Simulation summary

AgZrSc2 (P4/mmm) was studied in r²SCAN, where its average volume per atom equals 21.9 Å³/atom.